First-principles data

| compound | symmetry | case | method | remark | result | measured |
|---|---|---|---|---|---|---|
| D022 titanium trialuminide | - | pressurized to 3 GPa | WC | - | density of states N(E) averaged over approximately E$_F$ ± 0.2 eV 0.422 states/eV per atom; mean Fermi speed 4.684 10⁵ m/s | - |
| Al$_2$IrRh | P4/mmm | - | LDA | - | ΔE$_f$ -1.04 eV per atom | - |
| VTa$_2$N$_3$ | P$\bar{6}$2m | - | r2SCAN | - | lowest optical-branch frequency at the BZ center (negative for an imaginary mode) 189.6 cm⁻¹; phonon contribution to the basal-plane electrical resistivity at room temperature 20.11 uOhm cm; ρ$_{ph}$(300 K) along c 23.21 uOhm cm; average distance an electron travels between collisions at room temperature 16.13 nm | - |
| delafossite copper aluminum oxide | R$\bar{3}$m | pressurized to 16 GPa | PBEsol | doubtful | c-axis phonon thermal conductivity κ$_{ph}$ at room temperature 97.40 W/m-K | CuAlO2 (delafossite, R-3m) at ambient pressure: thermal conductivity 3.5 W/(m K) (298 K) |
| CoRuSi$_2$ | P4/mmm | - | PBEsol | - | compression modulus 255 GPa | - |
| ordered In$_{0.5}$Al$_{0.5}$N | P3m1 | +1.6% (0001) biaxial strain, out-of-plane dimension fixed | HSE06@PBE | - | calculated min. direct gap 1.976 eV | In0.5Al0.5N (alloy, wurtzite, P63mc): optical gap 2.56 eV (film, sputtered on sapphire, degenerate n-type 10^20-10^21 cm-3, Burstein-Moss shifted) |
| AlAu$_2$Sc | Fm$\bar{3}$m | - | r2SCAN | - | V/N 17.6 A^3/atom | - |
| TiSi$_2$C$_3$ | P3m1 | (0001) in-plane biaxial strain of -0.75% | HSE06 | - | calculated min. direct gap 2.067 eV | - |